* ordered AuBr₀.₅I₀.₅ in P4̄2₁m, #113, uniaxial [110] strain of +1%, laterally clamped: GW (G₀W₀@HSE06) calculated smallest direct gap 2.855 eV
* MgBa₂S₂I₂ in I4/mmm, #139: LAK calculated band gap 2.88 eV